| compound | space group | system | method | remark | result |
|---|---|---|---|---|---|
| Rh(001) in contact with N-terminated MoN(11−20) (δ-MoN type) | - | - | r2SCAN+rVV10 | - | work of separation 3.03 J/m²; work of adhesion (at most twice the metal's surface energy) 3.03 J/m²; contact angle 90.8 degrees; spacing 0.796 Å |
| I4/mmm MoSi2(001) on Fm-3m BaS(100) | - | - | r2SCAN+rVV10 with HSE06 band edges | this method failed a lab check: a barrier's change between two metals on one substrate | electron barrier 0.756 eV; hole barrier 2.31 eV |
| cubic CdS(110) grown on AlAs(110) | - | - | r2SCAN+rVV10 | - | work of separation 1.68 J/m²; shortest distance across 2.30 Å; interface dipole -0.120 eV |
| manganese monoboride | I4_1/amd, #141 | (114) face | DFT (r2SCAN) | - | surface energy 2.69 J/m² |